Calculated properties

## Hf5NbRu4 (space group P4/mmm, tetragonal)
DFT (PBEsol) results
lowest optical phonon at the zone centre (negative if imaginary): 49.23 cm⁻¹

## In3Au (space group Fm-3m, cubic)
OFR2 results
density of states within about 0.4 eV of the Fermi level: 0.420 states/eV per atom

## ordered Mg0.4Zn0.6Te(100) surface (space group I-4m2, tetragonal), 8.8 Å film
HSE12 results
calculated band gap: 3.13 eV

## Cu6InO8Cl (space group Fm-3m), neutral In interstitial, 32-atom cell, from the pure elements
hybrid DFT (HSE06) results
remark: doubtful: it includes the strain energy of another functional's geometry
formation energy: -0.39 eV